* Si(110) with adsorbed H covering the rest of the surface, band of the Si-H stretch of SiH2 bonded to two Si (2 modes per cell) at the reacting site before the step Si2H5* → SiH* + SiH4(g) (at two bonded surface atoms (Si-Si2H5 and Si-H)), 1.3 nm² surface cell: r2SCAN+rVV10 (remark: not checked against measurements; this method's intensities are noisy on Si and Ge, and weak ones by twofold or more) per-cell infrared absorption intensity for light polarized normal to the surface 2.3 km/mol
* α-cristobalite SiO2(101) with a trimethylsiloxy grafting density of 2.4 nm⁻² and 2.4 OH groups per nm², band of the antisymmetric deformation of CH3 bonded to Si (24 modes per cell), 1.6 nm² surface cell: DFT (PBEsol) (remark: not checked against measurements; one of several forms of this termination) per-cell infrared absorption intensity for light polarized normal to the surface 22 km/mol